{"compound": "trigonal Ba4 Cr1 Mn4 O32 S7", "space_group": "P3, trigonal", "method": "r2SCAN+U", "formation energy per atom [eV atom⁻¹]": -2.18}
{"compound": "trigonal B1 H4 Li2 S2 Y1", "space_group": "P3, trigonal", "method": "r2SCAN0", "formation energy per atom [eV atom⁻¹]": -1.09}
{"compound": "monoclinic Al2 Be1 Cu1 Hf2", "space_group": "C2/m, monoclinic", "method": "DFT-r2SCAN", "formation energy per atom [eV atom⁻¹]": -0.37}
{"compound": "trigonal Hg1 I1 O6 Sc1", "space_group": "P312, trigonal", "method": "r2SCAN+rVV10", "formation energy per atom [eV atom⁻¹]": -1.35}